First-principles data

r2SCAN meta-GGA gives trigonal InIrO (P-3) (spin-unpolarized) a volume per atom of 14 Å³/atom.